one H2O molecule on free-standing nanoporous graphene (one C6 ring removed, 6 edge atoms each passivated by one H), physisorbed by r2SCAN+rVV10 => largest displacement of an atom of the sheet 0.17 Å, net spin moment 0.00 μB